First-principles data

[v2-sregTM] L10 NiPt: calculated band gap = 0.0 eV [observed: Pt0.5Ni0.5 (alloy, disordered fcc, Fm-3m): band gap = 0 eV (a metal, no gap)]
[PBEsol] ordered MgAl0.5Ga1.5O4 [No. 166]: volume = 10 Å³ per atom
[HSE06] SnPb3C2Ge2 [No. 25], (001) biaxial strain, ε = -1.6%: volume = 23 Å³ per atom
[HSE03] HgZn2SeTe2 [P3m1]: calculated band gap = 0.3 eV
[PET-OMat-S+D3(BJ) (machine-learned potential)] Ba3PtO4 [I4/mmm], +0.5% biaxial strain in the (001) plane: lowest optical phonon at the zone centre (negative if imaginary) = 44.68 cm⁻¹
[MACE-MPA-0 (machine-learned potential)] NaAlSnO4 [No. 82]: shear modulus (Hill average) = 22.42 GPa, Young's modulus (Hill average) = 57.06 GPa, elastic constant C11 = 78.62 GPa, elastic constant C12 = 22.52 GPa, elastic constant C13 = 31.93 GPa, elastic constant C33 = 50.67 GPa
[LDA] PbRuTeO6 [No. 149], (0001) biaxial strain, ε = +1%: largest spin moment on one atom = 1.359 μB
[PET-OMat-S (machine-learned potential)] Sc2ZrZnCu2Al3 [No. 38]: bulk modulus = 95 GPa
[HSE06+D3] IrOCl [P3m1]: lattice constant a = 3.313 Å, lattice constant c = 4.649 Å, density = 9.155 g/cm³, mean distance to the nearest neighbour = 2.180 Å, mean distance from O to its 3 nearest neighbours = 2.116 Å
[PBEsol] BeOsGe [I4mm], on the lattice of BeOsSi: static permittivity = 33
[PBEsol] TaAu [P4/nmm]: energy of formation = -0.1 eV per atom
[PBEsol] CsYS2 [No. 166]: calculated band gap = 2.0 eV